Computed values

slab model of the orthorhombic Pca21 HfO2 (001) surface (free-standing, 8 cation layers), polar axis c, with 2 × (O replaced by 2 F) on each face per 26 Å² cell, faces named by its polarization as cut; r2SCAN+rVV10 (remark: not checked against measurements; the film left that phase as it relaxed, and what it became depends on the search); half the slab's total excess 2D stress along the 5.01 Å lattice vector (tensile positive) -10.01 N/m; excess stress per surface transverse to the 5.01 Å cell edge (positive values tensile) -7.55 N/m; magnitude of the excess shear stress per face along the 5.01 Å cell edge 0.02 N/m